Calculations on Ba1 Co1 Cu1 Lu1 O5 (space group P4mm) with r²SCAN yield an E_form of -2.27 eV per atom.